DFT results

[r2SCAN+rVV10] α-cristobalite SiO2(101) with 4.9 single silanols per nm², etch step (*O)3GeF + HCl(g) → (*O)2GeClF + *OH (HCl breaking the Ge-O back bond; Ge in place of the reacting Si atom), 1.63 nm² cell (remark: this method missed its lab check on barriers): activation energy from the adsorbed state = 0.79 eV, energy of the transition state with respect to the infinitely separated reactants = 0.49 eV, ΔE‡_rev = 0.50 eV, overall forward barrier (maximum energy rise between any two states in reaction order) = 0.79 eV
[r2SCAN+rVV10] hydrogen-terminated Si(001)-2×1 surface, in-plane strain −1.5% (positive = tensile), reaction SiH2(g) + H* → SiH3* (insertion in a surface bond) at a surface Si atom, lateral cell area of 2.29 nm² (remark: not checked against measurements; no saddle was found): E_act, measured from the start of the reaction coordinate = 0.00 eV
[optB88-vdW//r2SCAN+rVV10] amorphous Al2O3 with 7.2 OH/nm², reaction Ru(tmm)(CO)3 → Ru(tmm)(CO)2* + CO (Ru(tmm)(CO)3 = tricarbonyl(trimethylenemethane)ruthenium), slab cell with a surface area of 1.11 nm² (remark: r2SCAN+rVV10 missed its lab check on barriers; a lower path may exist; one patch of a glass that a learned potential made; the slab has a lower form): activation barrier from the adsorbed state = 1.47 eV, energy of the transition state with respect to the separated reactants = 0.57 eV
[r2SCAN+rVV10] W native oxide, modeled as a-WO3 with 4.1 OH/nm², reaction HfI4 → HfI3* + I*, slab cell with a surface area of 1.46 nm² (remark: this method missed its lab check on barriers; from a constrained structure, not a true saddle; one patch of a glass that a learned potential made): activation barrier from the adsorbed state = 0.25 eV, energy of the transition state with respect to the separated reactants = -1.03 eV